Calculated properties

When a surface Zr atom (bonded to 6 O, and to O of the adsorbate; 0.8 Å below the adsorbate-free surface's top heavy atom; one of 2 alike) beside reacted H2O2 (split into HO2 (on Zr) and H (on O)) on clean (-111)-oriented monoclinic ZrO2 surface (adsorbed at an areal density of 0.75/nm²) is calculated with HSE06 ΔSCF on r2SCAN+rVV10 geometries (remark: its lab check passed, but had no case like this; its calibration, in a metal, may not carry over; other products may be lower; less sure for a transition metal in a compound), the core-level Zr 3d5/2 binding energy (from the vacuum level of the adsorbate-free surface, calibrated to one measured line) is 186.71 eV.